First-principles data

Ag3InGa2Se6 [I-4], (100) surface
functional: r2SCAN+rVV10
remark: perhaps lowered by a distortion
surface energy: 0.74 J/m²

CaLa₃ZnAl₅Th₄Si₆O₁₀ [R3m]
functional: r2SCAN, with independent particles
film's extinction coefficient k at 365 nm: 2.10
film's refractive index n at 365 nm: 3.00

SrMn(CO₃)₂ [P-31c]
functional: r2SCAN+U, with HSE06's ε∞
highest vibration at Γ, with the longitudinal shift: 1569 cm⁻¹
polar coupling factor 1/ε∞ − 1/ε0: 0.270

Cu3Au3Nb2Se8 [R3m]
functional: r²SCAN
calculated band gap: 1.22 eV